DFT results

crystal  symmetry  theory  remark  result
CuPt-ordered Ga2AsP  R3m  r²SCAN + spin-orbit coupling  -  ni at 900 K 8.6e+15 cm^-3
Li2La2Si3  Cmcm  HSE06 + spin-orbit coupling  -  ni at 300 K 1.5e+20 cm^-3; ni at 600 K 2.3e+20 cm^-3; ni at 900 K 3.4e+20 cm^-3
NaZnAs  P4/nmm  r²SCAN + spin-orbit coupling  The undoped crystal's own electrons and holes change the coefficient by 10 μV/K or more up to 10¹⁸ per cm³ at 900 K, and the second set's often at heavier doping and lower temperature too. Those values hang on the gap, and on giving electrons and holes the same relaxation time. r2SCAN usually makes a gap too narrow  ni at 600 K 1.1e+16 cm^-3; ni at 900 K 3.7e+17 cm^-3
Pd3V2S8  P-3m1  r²SCAN + spin-orbit coupling  The undoped crystal's own electrons and holes change the coefficient by 10 μV/K or more up to 10¹⁹ per cm³ at 900 K, and the second set's often at heavier doping and lower temperature too. Those values hang on the gap, and on giving electrons and holes the same relaxation time. r2SCAN usually makes a gap too narrow. HSE06 gives these bands a gap of 1.71 eV  ni at 600 K 2e+16 cm^-3; ni at 900 K 1e+18 cm^-3
Ag3SbS4  I-42m  HSE06 + spin-orbit coupling  -  ni at 600 K 4.6e+14 cm^-3; ni at 900 K 4.5e+16 cm^-3
open-framework elemental silicon (Si24)  Cmcm  HSE06 + spin-orbit coupling  -  ni at 600 K 2.2e+15 cm^-3; ni at 900 K 1.1e+17 cm^-3
CoSc7Cl12  R-3  HSE06 + spin-orbit coupling  The electrons are so heavy that they may hop rather than move in bands, which the calculation assumes  ni at 600 K 4.1e+18 cm^-3; ni at 900 K 5.1e+19 cm^-3
Hf2FePdSb2  I-42d  HSE06 + spin-orbit coupling  -  ni at 600 K 1.7e+15 cm^-3; ni at 900 K 1.9e+17 cm^-3
BaCaMgP2  Cmc21  r²SCAN + spin-orbit coupling  The undoped crystal's own electrons and holes change the coefficient by 10 μV/K or more up to 10¹⁸ per cm³ at 900 K, and the second set's often at heavier doping and lower temperature too. Those values hang on the gap, and on giving electrons and holes the same relaxation time. r2SCAN usually makes a gap too narrow. HSE06 gives these bands a gap of 1.38 eV  ni at 600 K 1.2e+15 cm^-3; ni at 900 K 8e+16 cm^-3
Ca2AuN  Cmcm  r²SCAN + spin-orbit coupling  The undoped crystal's own electrons and holes change the coefficient by 10 μV/K or more up to 10²⁰ per cm³ at 300 K, up to 10²⁰ at 600 K and up to 10²¹ at 900 K, and the second set's often at heavier doping and lower temperature too. Those values, of which some even have their sign reversed, hang on the overlap, and on giving electrons and holes the same relaxation time. r2SCAN can close a real gap. HSE06 gives these bands no gap  ni at 300 K 8.3e+19 cm^-3; ni at 600 K 1.5e+20 cm^-3; ni at 900 K 2.3e+20 cm^-3
NbO2 (niobium(IV) oxide)  I4_1/a  r²SCAN + spin-orbit coupling  The undoped crystal's own electrons and holes change the coefficient by 10 μV/K or more up to 10¹⁹ per cm³ at 600 K and up to 10²⁰ at 900 K, and the second set's often at heavier doping and lower temperature too. Those values, of which some even have their sign reversed, hang on the gap, and on giving electrons and holes the same relaxation time. r2SCAN usually makes a gap too narrow. HSE06 gives these bands a gap of 1.27 eV  ni at 300 K 8.5e+15 cm^-3; ni at 600 K 3.2e+18 cm^-3; ni at 900 K 3.2e+19 cm^-3
ZrPtSi  Pnma  r²SCAN + spin-orbit coupling  The undoped crystal's own electrons and holes change the coefficient by 10 μV/K or more up to 10²¹ per cm³ at 300 K, up to 10²¹ at 600 K and up to 10²¹ at 900 K, and the second set's often at heavier doping and lower temperature too. Those values, of which some even have their sign reversed, hang on the overlap, and on giving electrons and holes the same relaxation time. HSE06 gives these bands no gap  ni at 300 K 1.4e+20 cm^-3; ni at 600 K 2.4e+20 cm^-3; ni at 900 K 4.1e+20 cm^-3